DFT results

| compound | symmetry | theory | result |
|---|---|---|---|
| Sc₂VTe₅ | P3̄m1, trigonal | r2SCAN+rVV10 | theoretical E_gap 0.00 eV |
| Be₂InSi₂N₅ | P2₁, monoclinic | r²SCAN | formation energy -1.07 eV/atom |
| Mn2AlC | P63/mmc | r²SCAN | incompressibility 166 GPa |
| Rb₇Cu₆O₁₃(0 1 1) slab | Cmcm, orthorhombic | r2SCAN+U | surface formation energy 0.24 J/m² |